{"formula": "Mg4FePt5Pd4", "sg": "Cc, #9", "case": "far pair", "xc": "hybrid DFT (HSE06)", "DOS within ~0.4 eV of E_F [states/eV per atom]": 0.328, "spin polarization P close to the Fermi level [%]": -9.50, "net spin magnetisation per cell [μB]": 7.912, "largest on-site spin moment [μB]": 3.584}
{"formula": "AgGa6Sn", "sg": "P4/mmm, #123", "case": "magnesium-for-silver substitution (Mg_Ag), 1 in 4", "xc": "hybrid DFT (HSE06)", "DOS within ~0.4 eV of E_F [states/eV per atom]": 0.318}
{"formula": "SrLaIr2Ga2", "sg": "P-3m1, #164", "case": "ruthenium-for-iridium substitution (Ru_Ir), 1 in 8", "xc": "DFT (r2SCAN)", "DOS within ~0.4 eV of E_F [states/eV per atom]": 0.554}
{"formula": "Ni4Zn3Ga", "sg": "Pmma, #51", "case": "neutral vacancy on the nickel sublattice (V_Ni) (site 2 of 2), 32-atom cell", "xc": "hybrid DFT (HSE06)", "DOS within ~0.4 eV of E_F [states/eV per atom]": 0.292}
{"formula": "delta-AuSn", "sg": "P63/mmc", "case": "W substituting for Au, 1 in 16", "xc": "hybrid DFT (HSE06)", "DOS within ~0.4 eV of E_F [states/eV per atom]": 0.377}
{"formula": "Ta2W2S7Se", "sg": "Cm, #8", "case": "phosphorus-for-sulfur substitution (P_S) (site 7 of 7), 1 in 21", "xc": "DFT (r2SCAN)", "DOS within ~0.4 eV of E_F [states/eV per atom]": 0.307}
{"formula": "La2Rh3Ge", "sg": "R-3m, #166", "xc": "OFR2", "DOS within ~0.4 eV of E_F [states/eV per atom]": 0.529}
{"formula": "Sc3TlB", "sg": "Pm-3m, #221", "case": "neutral vacancy on the scandium sublattice (V_Sc), 35-atom cell", "xc": "DFT (r2SCAN)", "DOS within ~0.4 eV of E_F [states/eV per atom]": 0.856}
{"formula": "Mg2Cu3Zn", "sg": "P63/mmc, #194", "case": "neutral zinc antisite on the copper site (Zn_Cu), 36-atom cell", "xc": "hybrid DFT (HSE06)", "DOS within ~0.4 eV of E_F [states/eV per atom]": 0.279}
{"formula": "TaW3S2Se6", "sg": "Pm, #6", "case": "neutral vacancy on the selenium sublattice (V_Se) (site 3 of 6), 24-atom cell", "xc": "r2SCAN+rVV10", "remark": "doubtful: the average over energy may be far from the value at the Fermi level itself, and can even change the other way", "DOS within ~0.4 eV of E_F [states/eV per atom]": 0.148}
{"formula": "Pt3CuAl2", "sg": "P4/mmm, #123", "case": "silver-for-copper substitution (Ag_Cu), 1 in 4", "xc": "DFT (r2SCAN)", "DOS within ~0.4 eV of E_F [states/eV per atom]": 0.295}
{"formula": "NbW3Se5Te3", "sg": "P3m1, #156", "case": "bromine-for-selenium substitution (Br_Se) (site 3 of 5), 1 in 15", "xc": "DFT (r2SCAN)", "DOS within ~0.4 eV of E_F [states/eV per atom]": 0.408}
{"formula": "TaW2MoSe8", "sg": "Cm, #8", "case": "tellurium-for-selenium substitution (Te_Se) (site 8 of 8), 12.5% Te", "xc": "OFR2", "DOS within ~0.4 eV of E_F [states/eV per atom]": 0.267}
{"formula": "ZrRuCoAl", "sg": "Imm2, #44", "xc": "vdW-DF3-opt1", "DOS within ~0.4 eV of E_F [states/eV per atom]": 0.289}
{"formula": "La2Ir2Ni", "sg": "C2/m, #12", "case": "silver-for-iridium substitution (Ag_Ir), 1 in 12", "xc": "HISS", "DOS within ~0.4 eV of E_F [states/eV per atom]": 0.432}
{"formula": "trirutile WV2O6", "case": "nitrogen-for-oxygen substitution (N_O) (site 2 of 2), 4.17% N", "xc": "OFR2", "DOS within ~0.4 eV of E_F [states/eV per atom]": 0.399, "spin polarization P close to the Fermi level [%]": 92.97, "net spin magnetisation per cell [μB]": 15, "largest on-site spin moment [μB]": 1.736}
{"formula": "Ti2Pt3Ni3", "sg": "Pmmm, #47", "case": "hafnium-for-titanium substitution (Hf_Ti), 1 in 8", "xc": "DFT (LDA)", "DOS within ~0.4 eV of E_F [states/eV per atom]": 0.587}
{"formula": "HfTe", "sg": "P4/nmm, #129", "xc": "DFT (r2SCAN)", "DOS within ~0.4 eV of E_F [states/eV per atom]": 0.598}
{"formula": "HfTiMoPd", "sg": "P4mm, #99", "xc": "LAK", "DOS within ~0.4 eV of E_F [states/eV per atom]": 0.646}
{"formula": "Ba3SrPt2O9", "sg": "P-3m1, #164", "case": "potassium-for-barium substitution (K_Ba) (9-fold site), 1 in 6", "xc": "DFT (r2SCAN)", "DOS within ~0.4 eV of E_F [states/eV per atom]": 0.674}
{"formula": "BaPdSn", "sg": "P213, #198", "case": "neutral vacancy on the palladium sublattice (V_Pd), 24-atom cell", "xc": "BLYP", "DOS within ~0.4 eV of E_F [states/eV per atom]": 0.436}
{"formula": "LaAuZnAs2", "sg": "P3m1, #156", "xc": "r2SCAN+SOC", "DOS within ~0.4 eV of E_F [states/eV per atom]": 0.083}
{"formula": "InNiGe", "sg": "F-43m, #216", "case": "neutral vacancy on the indium sublattice (V_In), 24-atom cell", "xc": "DFT-PBEsol", "DOS within ~0.4 eV of E_F [states/eV per atom]": 0.492}
{"formula": "NiPtAl", "sg": "Pnma, #62", "xc": "hybrid DFT (HSE06)", "DOS within ~0.4 eV of E_F [states/eV per atom]": 0.327, "highest Gamma-point phonon wavenumber of the calculated cell [cm^-1]": 342.8, "ΔE_mix vs. Pnma Pt2Al and Pnma Ni2Al [meV atom⁻¹]": -33.96}